DFT results

Na₂NiSnTe₄ in I4̄, tetragonal by MACE-MPA-0 (machine-learned potential) -> atomic volume 31.3 A^3/atom
FeSn₄ in I4/mmm, tetragonal by HSE12s -> DOS within ~0.4 eV of E_F 0.237 states/eV per atom
SrRuIrGa₂ in I4̄m2, tetragonal by HSE06 -> formation energy per atom -0.45 eV/atom
Al₅P₂As₂Sb in R3m, rhombohedral by HSE06 -> calculated minimum direct band gap 1.493 eV, harmonic mean of the directional hole effective masses 0.288 m_e